Calculated properties

crystal	symmetry	system	theory	work function φ [eV]
(0 1 0) orthorhombic AlAsNi2 surface	Pmc2_1, No. 26	11.4 Å thick film	DFT (PBE)	4.66